[r2SCAN meta-GGA] TaPtGe [P4/nmm]: volume = 17.0 Å³/atom